{"formula": "amorphous InGaZnO4 of low density (5.24 g/cm³)", "case": "96 O atoms, defect-free, quenched sample 5", "xc": "DFT (r2SCAN)", "remark": "such values missed their lab check; a learned potential made the glass", "mean absolute C_Q(¹⁷O) (all sites) [MHz]": 4.03, "¹⁷O QCC C_Q (mean magnitude over the 62 oxygen atoms coordinated to 3 metal centers) [MHz]": 4.80, "¹⁷O QCC C_Q (mean magnitude over the 33 oxygen atoms coordinated to 4 metal centers) [MHz]": 2.57}